Compound, Space group, System, Method, Remark, Result
bare TiN(100), -, "reaction TiCl4 → TiCl3* + Cl* at a full inhibitor layer of bis(dimethylamino)dimethylsilane (bound by SiMe2(NMe2)2 → SiC4H12N* + C2H6N*; 1.1 per nm²), 1.78 nm² cell, gas at 10 Pa", transition-state theory on r2SCAN+rVV10, "not checked against measurements; the product can fall back, so it assumes a further step that takes 1 s; with estimated vibrations", "log10 of the net rate per site in s⁻¹, ignoring competing reactions (150 °C) 2.5; log10 of the net rate per site in s⁻¹, ignoring competing reactions (250 °C) 2.2; log10 of the net rate per site in s⁻¹, ignoring competing reactions (350 °C) 2.0"
scandium-doped wurtzite GaN (41.7% of cation sites), -, "(0001) film, 0% biaxial strain, Ga28Sc20N48 SQS cell, homogeneous polarization switching via the h-BN-like structure", HSE06 on r2SCAN+rVV10 geometries, not checked against measurements, switching barrier 268.4 meV per formula unit
HF2⁻-induced splitting of the Si–Si linkage in Si(SiH3)(OH)2-SiH3 (a molecular model of silicon) in water with NH4⁺ present, -, "3 extra explicit H2O, [preassociated etchant] = 1 M, associative mechanism", r2SCAN-D4/SMD//B3LYP-D4, this method missed its lab check, "Gibbs energy of the reactant complex relative to the separated reactants (25 °C) 5.2 kJ/mol; Gibbs energy of the first transition state relative to the separated reactants (Si-F forms, 25 °C) 44.8 kJ/mol; Gibbs energy of the intermediate relative to the separated reactants (adduct, 25 °C) 29.2 kJ/mol; Gibbs energy of the second transition state relative to the separated reactants (Si-Si breaks and H transfer, 25 °C) 53.0 kJ/mol; Gibbs energy of the product complex relative to the separated reactants (25 °C) -107.2 kJ/mol"
"o-Hf0.75Zr0.25O2 (Pca2₁, polar) with 6.25% of O sites vacant and uncompensated", -, "no applied stress, one SQS realization with cell contents Hf24Zr8O60", DFT-HSE06, not checked against measurements, Hill bulk modulus 206 GPa; Hill shear modulus 110 GPa
amorphous In-Zn oxide (In:Zn = 1:3), -, "Zn atom (bonded to 4 O; 3.37 Å from the defect) at an O vacancy holding one H (charge -1; as H on metal; the missing O was bonded to 1 In and 3 Zn; nearest metals In at 1.4 Å, Zn at 1.8 Å, Zn at 2.1 Å, Zn at 2.7 Å and Zn at 3.3 Å)", DFT-r2SCAN, "not checked against measurements; a learned potential made the glass; it may ionize in a larger cell; metals trap two of the electrons, and in HSE06 such forms are almost never as stable as charge +1; without the cell's charged background, about 0.2 eV higher per unit of positive charge; with the core hole its sign may differ", initial-state Zn 1s binding-energy shift (relative to its element's mean in the defect-free film) -0.09 eV; initial-state Zn 1s binding-energy shift (relative to the same atom without the defect) 0.11 eV
Cu, No. 225, "Ru_Cu-H_i pair, 108-site cell, d_pair = 4.01 Å, 1 host neighbor in common, CN(H–Cu) = 6", DFT-r2SCAN, -, shortest H-Cu distance 1.81 Å
Al3Sc, Pm-3m, Ga on Al's site, DFT-r2SCAN, not checked against measurements, "formation energy relative to that of Ga's most stable site (extreme Al-rich limit, where a native defect costs no energy) 0.00 eV; formation energy relative to that of Ga's most stable site (extreme Sc-rich limit, where a native defect costs no energy) 0.00 eV; formation energy relative to that of Ga's most stable site (chemical potentials midway between their two extremes) 0.00 eV"
polar dissociation of an isolated C2F3Br molecule to CFBr⁺ and CF2⁻ by electron impact, -, parent molecule: bromotrifluoroethylene, ωB97M-V//ωB97X-D3(BJ), not checked against measurements, thermochemical threshold energy at 0 K 13.20 eV
gas-phase dissociation ZnEt(SH)⁺ → Zn(SH) + C2H5⁺, -, -, ωB97M-V//ωB97X-D3(BJ), not checked against measurements, dissociation energy at 0 K 1.83 eV
one Bi atom on free-standing pristine monolayer 1H-WS2, -, -, HSE06+rVV10 on r2SCAN+rVV10 geometries, not checked against measurements; assumes that the spin changes freely, barrier to pass through the sheet from where it lands 8.51 eV
Si, Fd-3m, "slip by 1/6[11-2] on (111), in the glide set, beside an intrinsic fault, as in twinning", PBEsol on r2SCAN geometries, not checked against measurements, "unstable stacking fault energy (relaxed only along the normal, relative to the perfect crystal) 1768 mJ/m²; fault energy after the whole slip (relaxed only along the normal, relative to the perfect crystal) 19.7 mJ/m²"
aminated (001)-oriented monoclinic HfO2 with surface densities of 3.8 nm⁻² for bridging NH2 and 3.8 nm⁻² for bridging OH, -, "Br atom (bonded to Hf of the surface; accepting an H bond from N, accepting 2 H bonds from O) of reacted HBr (split into Br (on Hf) and H (on O)), adsorption density 0.95 nm⁻²", r2SCAN+rVV10, "the surface is metastable, as it has a lower form; other products may be lower", bond length Br-Hf (to the surface) 2.94 Å; shortest hydrogen-bond length from H to its acceptor (accepted from O) 2.22 Å; hydrogen-bond length from H to its acceptor (accepted from N) 2.64 Å; height above the adsorbate-free surface's top heavy atom 1.4 Å
free pair of neutral germanium and thallium atoms, -, "energies in the center-of-mass system, collision at zero impact parameter, lowest state found", scalar-relativistic LDA, "not checked against measurements; lacks spin-orbit coupling, which matters here", distance of closest approach (at 1 eV) 1.926 Å; distance of closest approach (at 3 eV) 1.825 Å; distance of closest approach (at 10 eV) 1.639 Å; distance of closest approach (at 30 eV) 1.420 Å; distance of closest approach (at 100 eV) 1.161 Å
amorphous InGaZnO4 of low density (5.53 g/cm³), -, "interstitial H (charge 0; as H on metal; nearest metals Zn at 1.7 Å, Zn at 1.8 Å, Ga at 2.6 Å, Ga at 3.3 Å and Zn at 3.3 Å)", LAK on r2SCAN geometries, not checked against measurements; a learned potential made the glass; this form is never the stable one in HSE06, "standard deviation of the whole ESR pattern from In, Ga and H hyperfine splittings 13.9 mT; standard deviation of the whole ESR pattern from In, Ga and H hyperfine splittings (without the nucleus that adds most) 9.0 mT; participation ratio of the spin (as a share of a cell of about 170 atoms) 0.034"
gas-phase reaction SiCl(CH3)3 + HOSiH2OSiH2OH → Si(CH3)3(OSiH2OSiH2OH) + HCl, -, second reactant: a molecular model of a pair of neighbouring silanols; surface modeled: silica, ωB97M-V//ωB97X-D3(BJ), not checked against measurements, reaction enthalpy at 298 K -16.6 kJ/mol; Gibbs energy of reaction at 100 °C and 1 bar -3.5 kJ/mol; Gibbs energy of reaction at 200 °C and 1 bar 0.7 kJ/mol; Gibbs energy of reaction at 300 °C and 1 bar 5.0 kJ/mol; Gibbs energy of reaction at 400 °C and 1 bar 9.4 kJ/mol
HF-mediated Si–O bond scission in the SiO2 model cluster SiF3-OSi(OH)2F in water, -, "3 additional explicit water molecules, 1 M etchant, associative mechanism", ωB97M-V/SMD//B3LYP-D4, this method missed its lab check, gas-phase electronic part of the Gibbs energy barrier at 25 °C 29.9 kJ/mol; continuum solvation part of the Gibbs energy barrier at 25 °C -70.4 kJ/mol; zero-point part of the Gibbs energy barrier at 25 °C 6.1 kJ/mol; thermal enthalpy part of the Gibbs energy barrier at 25 °C -2.2 kJ/mol; entropic (-TΔS) part of the Gibbs energy barrier at 25 °C 58.0 kJ/mol
porous organosilicate glass (SiCOH) with two methyl groups to three Si (modelled as Si27C18O45H54), -, "one CO2 molecule, at one cell's lowest site, centred 2.5 Å from the nearest atom of the undisturbed glass, closest contact C to H 2.78 Å, at rest", r2SCAN+rVV10, the glass is a bond-switching model, harmonic wavenumber of the guest with the glass held still (7th highest mode) 70 cm-1; harmonic wavenumber of the guest with the glass held still (8th highest mode) 40 cm-1; harmonic wavenumber of the guest with the glass held still (9th highest mode) 40 cm-1
"bare Si(001)-(2×1) surface, biaxial strain −1.5%", -, "reaction P (second layer) + Si (top layer) → P (top layer) + Si (second layer) (direct exchange between the top two layers; the two bonded atoms swap places directly, with no adatom or vacancy to help), 2.29 nm² slab cell", HSE06-D3(BJ)//r2SCAN+rVV10, not checked against measurements; its electronic state is in doubt, "reaction energy -0.72 eV; reaction energy (to the product, at the best site found) -0.77 eV"
"Hf0.5Zr0.5O2 with tungsten on 6.25% of its cation sites and charge-compensating vacancies on 3.12% of its cation sites, in the polar orthorhombic Pca2_1 phase", -, "fully relaxed, one Zr15Hf14W2O64 SQS, lowest unconstrained polarization switching pathway found for 32 f.u.", DFT-PBEsol, not checked against measurements, switching barrier 31.2 meV per formula unit
β-Si3N4(0001) with Si-H and NH surface densities of 6.0 and 6.0 nm⁻², -, "reaction RuO4 → RuO4(H)* (in which the surface's Si-H bond parts, with what it took from the surface in brackets), at a gas pressure of 10 Pa, in a 1.50 nm² simulation cell", transition-state theory on HSE06-D3(BJ)//r2SCAN+rVV10, r2SCAN+rVV10 missed its lab check on sticking probabilities; an electron probably moves on adsorption; the path was followed in a higher electronic state; with estimated vibrations, "log10 of the net rate per site in s⁻¹, ignoring competing reactions (150 °C) 3.2; log10 of the net rate per site in s⁻¹, ignoring competing reactions (250 °C) 2.8; log10 of the net rate per site in s⁻¹, ignoring competing reactions (350 °C) 2.6; log10 of the net rate per site in s⁻¹, ignoring competing reactions (450 °C) 2.5"
bare W(110) versus amorphous Si3N4 with 4.3 NH2 and 4.3 NH per nm², -, "initial uptake of bis(tert-butylimido)bis(dimethylamido)molybdenum after the inhibitor (dimethylamino)trimethylsilane (100 Pa; a layer with a one-molecule gap in each cell wherever it stays), precursor at 10 Pa", transition-state theory on rev-vdW-DF2//r2SCAN+rVV10 (no better than guessing on published processes), "this method missed its lab check on sticking probabilities; first steps on ideal surfaces, not a film's selectivity; one patch of a glass that a learned potential made; the slab has a lower form; this approach missed its lab check on selectivity; uptake on W(110) may be too high", log10 of the uptake rate on W(110) over that on Si3N4 (150 °C) 6.9; log10 of the uptake rate on W(110) over that on Si3N4 (250 °C) 7.3; log10 of the uptake rate on W(110) over that on Si3N4 (350 °C) 7.5
"P21/c-phase HfO2 with 12.5% of cation sites Al, 6.25% of cation sites Ce and 3.12% of O sites vacant to compensate charge", -, "no applied stress, one SQS realization with cell contents Hf26Al4Ce2O62", DFT-r2SCAN, not checked against measurements, energy relative to the polar Pca21 phase -59.7 meV per formula unit
sinoite (Si2N2O), -, "pair made of a substitutional carbon impurity at the nitrogen site and a substitutional carbon impurity at the nitrogen site, charge +1, spin 1/2, about C1 symmetry, nucleus: N with 3 Si at 1.70 to 1.73 Å, 2.91 Å from the atom with the most spin", DFT-HSE06, this charge is never the stable one, principal ¹⁴N hyperfine value (smallest in size) -0.44 MHz; principal ¹⁴N hyperfine value (middle in size) -0.65 MHz; principal ¹⁴N hyperfine value (largest in size) 3.06 MHz; core-polarization part of the isotropic ¹⁴N hyperfine coupling -1.11 MHz
NH2NH(ads) → NH2N(ads) + H(ads) on the W(110) surface, -, -, optB88-vdW//rev-vdW-DF2, not checked against measurements, reaction energy (each species adsorbed separately) -0.61 eV
amorphous Al2O3 with 7.2 OH per nm², -, "etch step HF(g) → F (on 1 Al) + H (on 1 O) (HF splitting its H-F bond, starting over Al and O), 1.11 nm² cell", r2SCAN+rVV10, "not checked against measurements; one patch of a glass that a learned potential made; the surface is metastable, as it has a lower form", "adsorption energy before reaction (negative if bound) -0.99 eV; reaction energy (from the separated reactants to the product) -1.06 eV; energy of the same dissociation (from the separated reactants to its lowest product found, which may be bonded otherwise than in the equation) -1.33 eV"
zinc-blende ZnSe, F-43m, interstitial Al, DD-RSH-CAM, a lower state may be missing; the guest may have taken a host atom's site; this method missed its lab check, transition level above valence band (+2/+1) 1.75 eV; transition level below conduction band (+2/+1) 1.33 eV
Ta3AlC2 MAX phase, -, cell and coordinates from the r²SCAN meta-GGA, r2SCAN + Boltzmann transport with a constant mean free path, "this method missed its lab check; the bands' parts of the mean Hall coefficient nearly cancel, so unequal scattering could change even its sign", apparent carrier density from the size of the mean Hall coefficient at 295 K 0.414 ×10²² cm⁻³; Hall mobility at 295 K per nm of mean free path 1.92 cm²/(V s)
Y2Ni3Si5, No. 72, "relaxed using the r2SCAN functional, c the shortest axis and b the longest", HSE06 + Boltzmann transport with a constant relaxation time, the same calculation in r2SCAN missed its lab check on Hall coefficients for a constant mean free path, ordinary weak-field Hall coefficient at 295 K (negative if electron-like) (field along a) 5.27 ×10⁻¹⁰ m³/C; ordinary weak-field Hall coefficient at 295 K (negative if electron-like) (field along b) 8.02 ×10⁻¹⁰ m³/C; ordinary weak-field Hall coefficient at 295 K (negative if electron-like) (field along c) 14.9 ×10⁻¹⁰ m³/C; ordinary weak-field Hall coefficient at 295 K (negative if electron-like) (averaged over directions) 9.41 ×10⁻¹⁰ m³/C
gas-phase dissociative ionization e⁻ + IMe → C4H5N2 (SMILES C[N+]1=[C-][N]C=C1) + CH3⁺ + 2 e⁻, -, "parent molecule: 1,3-dimethylimidazol-2-ylidene", PBE0-D3(BJ)//ωB97X-D3(BJ), -, thermochemical threshold energy at 0 K 13.12 eV
reaction H2* + F* → HF* + H* on Mo(110) precovered with 8.0 O per nm², -, simulation cell of 1.12 nm² in the surface plane, harmonic transition-state theory on RPBE//rev-vdW-DF2, -, "log10 of the forward rate constant in s⁻¹ (200 °C, per site at unit coverages) 0.3; log10 of the forward rate constant in s⁻¹ (300 °C, per site at unit coverages) 2.0; log10 of the forward rate constant in s⁻¹ (400 °C, per site at unit coverages) 3.2; log10 of the backward rate constant in s⁻¹ (300 °C, per site at unit coverages) 8.9"
"In-Ga-Zn oxide (amorphous, 4:1:1 metal atomic ratio)", -, "O atom (bonded to 2 In and 1 Ga; to 3 In and 1 Ga without the defect; 2.66 Å from the defect) at an O vacancy holding one H (charge -1; as H on metal; the missing O was bonded to 2 In, 1 Ga and 1 Zn; nearest metals Zn at 1.8 Å, In at 1.8 Å, Zn at 2.5 Å, In at 2.7 Å and In at 3.5 Å)", LAK on r2SCAN geometries, "such values missed their lab check; a learned potential made the glass; it may ionize in a larger cell; metals trap two of the electrons, and in HSE06 such forms are almost never as stable as charge +1", quadrupole coupling C_Q of ¹⁷O 3.40 MHz
SiHF* → SiF* + H* on the Si-terminated C54-TiSi2(111) surface, -, -, RPBE//rev-vdW-DF2, not checked against measurements, reaction energy (each species adsorbed separately) 0.27 eV